First-principles data

Formula, Space group, Functional, Elastic Debye temperature θD [K]
GaInSc2LuN5, Imm2, SevenNet-0+D3(BJ) (machine-learned potential), 526.9
α-calcium hydride, -, DFT (r2SCAN), 611.6
Au2CaSi, R-3m, DFT (PBEsol), 215.1
Ge3SiO8, Pmmm, DFT (r2SCAN), 842.4
BaBS3, P1, DFT (r2SCAN), 220.9
Al2InPSb2, P3m1, DFT (PBEsol), 271.1
Sc2Ti2O7, C2/m, PET-OMAD-S (machine-learned potential), 520.9
PdBa3As4, Immm, DFT (PBEsol), 207.6
Sr2Ba2P2O, I4/mmm, DFT (PBEsol), 284.1
Be2CdZn2Te5, I-4m2, hybrid DFT (HSE06), 241.7
Nb5Ga, P2/m, hybrid DFT (HSE06), 332.4
magnesium metagermanate (MgGeO3), C2/m, DFT (r2SCAN), 625.9
MgGa3, P4/mmm, DFT (PBEsol), 214.7
Ba2Li2PAs, P-6m2, DFT (PBEsol), 295.5
PtMo2W, P4/mmm, DFT (PBEsol), 388.6
Sr2Ba2As2O, I4/mmm, DFT (r2SCAN), 266.1
AlMoTi2, Ama2, DFT (PBEsol), 340.5
In3Pd3Pt3Sc2Zr, Imm2, MACE-MPA-0 (machine-learned potential), 200.5
SrSiN2, I-42d, DFT (PBEsol), 559.7
TlY2RbS4, P-6m2, DFT (PBEsol), 269.1
NaBHfO4, I-4, DFT (PBEsol), 338.9
In5P2As2Sb, Cm, PET-OMAD-S (machine-learned potential), 236.8
ordered Mg0.6Zn0.4O, R-3m, DFT (PBEsol), 670.4
AlNaTe2, P-3m1, BEEF-vdW, 228.9